Computed values

Q: What does DFT-r2SCAN give for tetragonal Sr2MgGa3Ge4 (space group P-4m2)?
A: The formation energy is -0.38 eV per atom.

Task: estimate the DFT-r2SCAN result for tetragonal Au2Ge2Bi (space group I4/mmm).
Answer: formation energy 0.17 eV per atom

Q: What does DFT-r2SCAN give for Na3In(PO4)2 (space group C2/m)?
A: The formation energy is -2.38 eV per atom.

Task: estimate the DFT-r2SCAN result for tetragonal ordered LaPt2In0.5Ga1.5 (space group P-4m2).
Answer: formation energy -1.03 eV per atom

Task: estimate the DFT-r2SCAN result for monoclinic Ba2PtAuZn (space group P21/m).
Answer: formation energy -0.69 eV per atom

Task: estimate the DFT-r2SCAN result for orthorhombic NiAsTe (space group Pmn21).
Answer: formation energy -0.20 eV per atom

Task: estimate the DFT-r2SCAN result for Y3GaSi3 (space group Imm2).
Answer: formation energy -0.81 eV per atom

Task: estimate the r²SCAN+rVV10 result for monoclinic CsCeS3 (space group C2/m).
Answer: formation energy -1.68 eV per atom

Q: What does r²SCAN+rVV10 give for tetragonal CsCd4Sb3 (space group P4/mmm)?
A: The formation energy is -0.28 eV per atom.

Q: What does r²SCAN+rVV10 give for monoclinic NaCuSbTe3 (space group P21/m)?
A: The formation energy is -0.33 eV per atom.

Task: estimate the DFT-r2SCAN result for hexagonal Zr2VFe3 (space group P63/mmc).
Answer: formation energy -0.14 eV per atom

Task: estimate the DFT-r2SCAN result for monoclinic Rb2Y2PtO6 (space group C2/m).
Answer: formation energy -2.33 eV per atom